First-principles data

DFT-r2SCAN predicts that Ca3Nb2O8 [No. 12] (remark: without LO-TO splitting) has a top zone-centre optical mode of 838 1/cm.

PBEsol+D3 predicts that InGa2Al3P6 [No. 115] (under 1.5 GPa) has a calculated minimum vertical band gap of 1.504 eV.

DFT-r2SCAN predicts that PbZn3S4 [No. 215] has a density ρ of 4.785 g/cc, a mean nearest-neighbor separation of 2.431 Å, an a-axis lattice constant of 5.693 Å and a mean distance between the lead site and the 4 closest atoms of 2.754 Å.

PBEsol+DMFT predicts that Pt3Pd [Cmmm] (on the lattice of Pt3Cu) has a calculated bandgap energy of 0.00 eV.